PET-OMat-S (machine-learned potential) run on triclinic BeZnGe2Sb3P in P1 finished: Voigt–Reuss–Hill shear modulus = 32.39 GPa, Hill-averaged Young's modulus = 80.90 GPa, Poisson's ratio (Voigt–Reuss–Hill average) = 0.249, longitudinal wave velocity of the polycrystalline aggregate = 4.379 km s⁻¹, shear sound speed (polycrystalline) = 2.531 km s⁻¹, Θ_D (elastic) = 285.0 K